c-elemental silicon, complex formed by a substitutional Au atom and interstitial F, charge -1, spin 1/2, about Cs symmetry, nucleus: Si with 4 Si at 2.36 Å, 3.8 Å from the atom with the most spin, mean of 2 alike
functional: DD-PBE0 on HSE06 geometries
remark: sensitive to the k-mesh
local spin population from Voronoi analysis: 0.019 electrons